Simulation summary

Crystal; Symmetry; Functional; Remark; Result
trigonal TlMgSbBr₆; P3̄1m; PBEsol; doubtful: it relaxed to a cell whose proportions differ from the given one's by over 8%; "harmonic mean of the directional hole effective masses 1.479 m0; shear modulus (VRH average) 3.75 GPa; Hill-averaged Young's modulus 9.92 GPa; highest phonon frequency at q = 0 for the cell used in the calculation 278.7 1/cm; total energy with respect to the P312-ordered phase 33.30 meV atom⁻¹; VRH Poisson's ratio 0.322"
hexagonal NaNbTe₂; P6̄m2; r2SCAN; doubtful; harmonic mean of the directional hole effective masses 0.884 m0
triclinic C₉H₁₁NS₃; P1; r²SCAN+D3(BJ); -; harmonic mean of the directional hole effective masses 3.088 m0
trigonal CsTlZn₂P₂; P3̄m1; LDA; doubtful: the gap is so narrow that the bands may be inverted; harmonic mean of the directional hole effective masses 0.366 m0